At the r²SCAN+U level, MnNbO4 [P2/c] shows an electron effective mass along an axis tilted 20 degrees from [10−1] of 0.96 mₑ, a mn* at 23° to the bc-plane normal of 1.9 mₑ and an electron effective mass along b of 2.0 mₑ.